crystal & space group & system & theory & remark & result \\
\hline
cubic copper & Fm$\bar{3}$m, cubic & decohesion at a (111) layer of phosphorus atoms substituting for copper, phosphorus sheet concentration 4.52/nm², equivalent to 1 in every 4 primitive planar cells, neutral supercell, split at an interlayer distance of 2.06 Å & DFT-r2SCAN & - & tensile stress across the cleavage plane when rigidly opened by 0.25 Å 15.4 GPa; tensile stress across the cleavage plane when rigidly opened by 0.45 Å 18.0 GPa; tensile stress across the cleavage plane when rigidly opened by 0.65 Å 17.0 GPa; tensile stress across the cleavage plane when rigidly opened by 0.9 Å 14.0 GPa; tensile stress across the cleavage plane when rigidly opened by 1.4 Å 7.97 GPa; tensile stress across the cleavage plane when rigidly opened by 2.2 Å 2.78 GPa \\
hexagonal cobalt & P6$_{3}$/mmc, hexagonal & decohesion at a (0001) layer of scandium atoms substituting for cobalt, scandium sheet concentration 4.78/nm², equivalent to 1 in every 4 primitive planar cells, neutral supercell, split at an interlayer distance of 1.98 Å & DFT-PBEsol & - & tensile stress across the cleavage plane when rigidly opened by 2.2 Å 6.29 GPa \\
cubic aluminum & Fm$\bar{3}$m, cubic & brittle cleavage parallel to the (110) crystallographic plane, cleaved between atomic layers spaced 1.41 Å apart & DFT-r2SCAN & - & tensile stress across the cleavage plane when rigidly opened by 0.15 Å 7.41 GPa; tensile stress across the cleavage plane when rigidly opened by 0.3 Å 11.6 GPa; tensile stress across the cleavage plane when rigidly opened by 0.45 Å 13.6 GPa; tensile stress across the cleavage plane when rigidly opened by 0.6 Å 14.0 GPa; tensile stress across the cleavage plane when rigidly opened by 0.8 Å 13.0 GPa; tensile stress across the cleavage plane when rigidly opened by 1.05 Å 10.7 GPa \\
Si & Fd-3m & cleavage through a sheet of interstitial H in the (111) plane, 15.61 H per nm² or 2 per primitive cell of the plane, neutral cell, cut between atomic planes 2.36 Å apart & DFT-r2SCAN & the guests by themselves already part the crystal & tensile stress across the cleavage plane when rigidly opened by 0.25 Å 0.02 GPa; tensile stress across the cleavage plane when rigidly opened by 0.45 Å 0.04 GPa; tensile stress across the cleavage plane when rigidly opened by 0.6 Å 0.03 GPa; tensile stress across the cleavage plane when rigidly opened by 0.65 Å 0.05 GPa; tensile stress across the cleavage plane when rigidly opened by 0.9 Å 0.03 GPa; tensile stress across the cleavage plane when rigidly opened by 1.4 Å 0.02 GPa \\